Calculated properties

| Crystal | Symmetry | Theory | Remark | Result |
|---|---|---|---|---|
| VMnPd6 | No. 123 | r2SCAN meta-GGA | - | volume 14.7 A^3/atom |
| ordered Mg0.25Zn0.75 | No. 194 | r2SCAN meta-GGA | - | real relative permittivity (n² − k²) at 633 nm -13; ε″(633 nm) 41 |
| Ca3Cu2O5 | No. 71 | HSE06 hybrid DFT | - | largest magnitude of the magnetisation integrated over one Cu-centred atomic sphere 0.64 μB |
| NiB2S4O16 | No. 15 | r2SCAN+U | - | E_hull 0.0 meV/atom; mass per unit volume 2.86 g/cc |
| RbUIrO6 | No. 74 | r2SCAN meta-GGA | - | mean Bader basin volume V_Bader of Rb 30.6 Å^3; mean Bader basin volume V_Bader of U 14.3 Å^3; mean Bader basin volume V_Bader of Ir 11.1 Å^3; mean Bader basin volume V_Bader of O 15.3 Å^3 |
| TaW7 | No. 229 | r2SCAN meta-GGA | metallic, and in good metals electrons carry most of the heat | electronic thermal conductivity from the Wiedemann–Franz law at 300 K 170 W/mK; B/G 2.14; speed of longitudinal sound waves 5.15 km s⁻¹; speed of sound (transverse waves) 2.76 km s⁻¹; Debye-averaged speed of sound 3.08 km s⁻¹; ΘD 364 K; glass limit of κ_lat 0.93 W/mK |
| YbSn | No. 123 | r2SCAN meta-GGA | - | PDOS(EF) of ytterbium 5d orbitals per eV per atom of Yb 0.28; PDOS(EF) of ytterbium 4f orbitals per eV per atom of Yb 0.49; PDOS(EF) of tin 5s orbitals per eV per atom of Sn 0.065; PDOS(EF) of tin 5p orbitals per eV per atom of Sn 0.33 |
| RbKCdBr4 | No. 11 | r2SCAN+rVV10 | - | mean net atomic charge of Rb from Bader analysis 0.86 e; mean net atomic charge of K from Bader analysis 0.85 e; mean net atomic charge of Cd from Bader analysis 0.98 e; mean net atomic charge of Br from Bader analysis -0.67 e |
| C4H2N4S4 | No. 15 | r2SCAN+rVV10 | - | c-axis hole effective mass 7.2 m_0; effective mass of holes normal to the (100) plane 8.7 m_0; effective mass of holes in the b direction 11 m_0 |
| KSnVTe4 | No. 6 | r2SCAN+rVV10 | - | total magnetic moment per atom 0.00 μB/atom |
| YSc3Hf | No. 2 | r2SCAN meta-GGA | - | elastic stiffness constant C11 107 GPa; elastic stiffness constant C12 33.3 GPa; elastic stiffness constant C13 40.3 GPa; elastic stiffness constant C22 103 GPa; elastic stiffness constant C23 35.0 GPa; elastic stiffness constant C33 109 GPa |
| Cs3SnGe2Br9 | No. 164 | r2SCAN+rVV10 | - | dNN(Ge–Br) 2.74 Å; dNN(Sn–Br) 2.88 Å; dNN(Cs–Br) 3.92 Å |